crystal, symmetry, system, method, remark, quadrupole coupling eQVzz/h of ⁷⁵As [MHz], net spin on the atom (in its Voronoi cell) [electrons]
zinc-blende GaAs, F-43m, "Sn on Ga's site next to a vacancy of Ga, charge 0, spin 1, about Cs symmetry, nucleus: As with 4 Ga at 2.45 to 2.48 Å, 4.1 Å from the atom with the most spin, mean of 2 alike", DD-PBE0 on HSE06 geometries, probably depends on the cell's size, 13.2, 0.046